When a free-standing (100) film of 6 cation layers cut from α-PbO2-type (Pbcn) GeO2 (indexed on a 4.3 × 5.3 × 4.8 Å cell, with 1 H2O taken up on each face per 25 Å² cell) is calculated with r²SCAN+rVV10 (remark: not checked against measurements), the in-plane surface stress τ in the direction of the 4.77 Å cell vector (positive in tension) is -2.95 N/m, the τ_⊥ (surface stress normal to the 4.77 Å cell edge, tension positive) is -0.96 N/m and the surface shear stress magnitude along the 4.77 Å cell vector is 0.00 N/m.